1. wurtzite GaN in P63mc, F on N's site, charge +1, spin 1/2, about Cs symmetry, nucleus: Ga with 4 N at 1.94 to 1.95 Å, 3.13 Å from the atom with the most spin, mean of 2 alike: DD-PBE0 on HSE06 geometries (remark: this charge is never the stable one) quadrupole coupling eQVzz/h of ⁶⁹Ga -3.32 MHz, net spin on the atom (in its Voronoi cell) 0.009 electrons
2. IGZO (InGaZnO<sub>4</sub>) in #10, silicon-vacancy pair (Si<sub>Ga</sub>–V<sub>In</sub>), Ga and Zn ordered in rows, charge -1, spin 1/2, on the In site with 6 O at a mean 2.19 Å, about C1 symmetry, nucleus: Ga with 5 O at 1.87 to 2.15 Å, 4.79 Å from the atom with the most spin: hybrid DFT (HSE06) (remark: the sign means little, as η is near 1) quadrupole coupling eQVzz/h of ⁶⁹Ga -7.59 MHz, field-gradient asymmetry η 0.95